First-principles data

Task: estimate the DFT-r2SCAN result for CdUNAs (space group R-3m) (remark: doubtful).
Answer: ΔHf -0.96 eV/atom

Task: estimate the DFT-PBEsol result for the Ni-Pt-Al compound Ni3PtAl4 (space group Pmmm).
Answer: near-Fermi-level density of states (DOS, window half-width ≈ 0.2 eV) 0.356 states/eV per atom, GH 67.68 GPa, polycrystalline Young's modulus (Hill) 180.3 GPa, Poisson's ratio νH in the Hill approximation 0.332, polycrystalline longitudinal elastic wave velocity vl 5.809 km s⁻¹ and polycrystalline transverse sound velocity 2.911 km s⁻¹